{"compound": "thermal ALD of W on W(110) from W(CH3)6, then O3, then H2", "system": "doses: 10 Pa for 2 s then 100 Pa for 10 s then 100 Pa for 10 s, with 5 s purges", "method": "a mean-field microkinetic model on RPBE//rev-vdW-DF2 (worse than guessing on published processes)", "remark": "this model missed its lab check; the model has no sink for the precursor's carbon, so any that stays limits growth; saturation is unsure, as dense layers rebuild the surface; no growth of W, with solid W17O47 favoured; that may be false, as this functional puts deposition too far uphill", "net W atom uptake per ALD cycle at 200 °C [atoms/nm²]": 0.00, "net W atom uptake per ALD cycle at 300 °C [atoms/nm²]": 0.00, "net W atom uptake per ALD cycle at 400 °C [atoms/nm²]": 0.00}